Within harmonic transition-state theory on r²SCAN+rVV10//rev-vdW-DF2, CH3CH2OH(ads) → CH3CH2O(ads) + H(ads) on Ru(0001) at a CH2CHCH2 precoverage of 2.9 nm⁻² (lateral cell area: 1.02 nm²) (remark: the same calculation in rev-vdW-DF2 missed its lab check on clean surfaces' barriers; any barrier to entering the layer is left out) is found to have a common logarithm of the reaction probability per surface collision from the gas phase at 300 °C, layer blocking not included of -0.7.

CH3CH2OH* → CH3CHOH* + H* on ethylbenzene-precovered Mo(110) (1.7 molecules/nm²) (1.75 nm² cell, PhEt: ethylbenzene) was studied in harmonic transition-state theory on RPBE//rev-vdW-DF2 (remark: the search may have missed a lower arrangement of the layer; any barrier to entering the layer is left out), where its common logarithm of the reaction probability per surface collision from the gas phase at 300 °C, layer blocking not included equals -14.6.